Simulation summary

Task: estimate the r2SCAN meta-GGA result for a Ga atom (bonded to 4 O; 3.54 Å from the defect) at an O vacancy holding one H (charge +1; as H on metal; the missing O was bonded to 1 In, 1 Ga and 2 Zn; nearest metals Ga at 1.9 Å, Zn at 2.1 Å, Zn at 2.5 Å, In at 2.6 Å and Ga at 3.5 Å) in amorphous InGaZnO4 cooled from the melt at 3 K/ps (remark: not checked against measurements; a learned potential made the glass; without the cell's charged background, about 0.2 eV higher per unit of positive charge; with the core hole its sign may differ).
Answer: initial-state Ga 1s core-level binding energy shift relative to the Ga average in the defect-free film -0.10 eV and initial-state Ga 1s core-level shift (CLS) from the same atom's binding energy in the pristine structure 0.18 eV

Task: estimate the r2SCAN meta-GGA result for a Ga atom (neighbours O at 1.85, 1.85 and 1.86 Å; H at 1.57 Å; nearest metal Ga at 3.06 Å; 1.57 Å from the defect) at an O vacancy holding one H (charge +1; as H on metal; the missing O was bonded to 4 Ga; nearest metals Ga at 1.8 Å, Ga at 2.1 Å, Ga at 2.2 Å, Ga at 2.3 Å and Ga at 3.4 Å) in a-Ga2O3 (remark: not checked against measurements; a learned potential made the glass; without the cell's charged background, about 0.2 eV higher per unit of positive charge; with the core hole its sign may differ).
Answer: initial-state Ga 1s core-level binding energy shift relative to the Ga average in the defect-free film 0.17 eV and initial-state Ga 1s core-level shift (CLS) from the same atom's binding energy in the pristine structure 0.14 eV